Calculated properties

r2SCAN+rVV10 gives t-phase HfO2 (P42/nmc) doped with 3.12% Ta (cation-site basis) and 1.56% N (anion-site basis) (fully relaxed Hf31TaO63N supercell, one special quasi-random structure) (remark: the tetragonal cell is distorted, and is tetragonal only on average) an ECN of N of 3.2 and a mean bond length at N sites of 2.066 Å.